First-principles data

[r2SCAN+rVV10] Al-doped tetragonal (P42/nmc) HfO2 with Al on 12.5% of cation sites and compensating vacancies on 3.12% of O sites, -2% biaxial strain relative to the polar phase's (001) plane, lowest-energy orientation for this phase, one Hf28Al4O62 SQS cell (remark: the tetragonal cell is distorted, and is tetragonal only on average): density = 9.674 g/cm³, effective polar phonon frequency = 252 cm-1
[r2SCAN+rVV10] am-TiO2 (remark: a learned potential made the glass): density = 3.83 g/cm³
[r2SCAN+rVV10] wurtzite AlN alloyed with Zn and V at 8.33% and 4.17% of the cation sites, respectively, unstressed, disorder represented by a single Al42Zn4V2N48 quasirandom cell: density = 3.564 g/cm³, effective polar phonon frequency (perpendicular to c) = 643 cm-1, effective polar phonon frequency (along c) = 588 cm-1
[r2SCAN+rVV10] La,Ga-codoped polar orthorhombic (Pca2_1) ZrO2 with La on 6.25% and Ga on 6.25% of the cation sites and compensating vacancies on 3.12% of the O sites, unstressed, disorder represented by a single Zr28La2Ga2O62 quasirandom cell (remark: the polar phase is strongly distorted): density = 5.974 g/cm³, effective polar phonon frequency = 229 cm-1